Computed values

- bare monoclinic ZrO2(-111), B atom (bonded to 3 F, and to O of the surface) of intact adsorbed BF3, coverage 0.75 per nm²: r2SCAN ΔSCF on r2SCAN+rVV10 geometries (remark: its lab check passed, but had no case like this) binding energy Eb of the boron 1s level with respect to the vacuum level of the surface without adsorbates (calibrated to one measured line) 198.98 eV